Computed values

When a surface Mo atom (bonded to 2 O and 10 Mo, and to Mo of the adsorbate; 1.2 Å below the adsorbate-free surface's top heavy atom) beside the adsorbed product of the step MoO2Cl2 → MoO2Cl* + Cl* on Mo(110), with half a layer of O in threefold hollows (2×1) (coverage 0.89 per nm²) is calculated with PBEsol ΔSCF on r²SCAN+rVV10 geometries (remark: its lab check passed, but had no case like this; the product may have lower forms), the Mo 3d5/2 BE (vs. EF, one-point calibration to experiment) is 228.07 eV and the Mo 3d5/2 binding energy shift relative to the substrate peak is 0.17 eV.